First-principles data

| Formula | Case | Theory | Mean Si-N bond length [Å] | Shortest intermolecular S-C contact [Å] | Shortest intermolecular S-Si contact [Å] | Shortest intermolecular S-S contact [Å] |
|---|---|---|---|---|---|---|
| solid C4N4S4Si (SMILES S=C=N[Si](N=C=S)(N=C=S)N=C=S) | I41/a molecular crystal with 8 formula units in the primitive unit cell | rev-vdW-DF2 | 1.688 | 3.43 | 3.89 | 3.62 |